Calculated properties

According to r2SCAN, Ca4Mg31Al6 (space group P321) has a volume of 22.9 Å³/atom.